Simulation summary

| crystal | symmetry | method | remark | highest zone-center phonon [cm⁻¹] |
|---|---|---|---|---|
| Br2 Ca1 I4 Sb1 Tl1 | C2, monoclinic | GGA-PBEsol | without LO-TO splitting | 194 |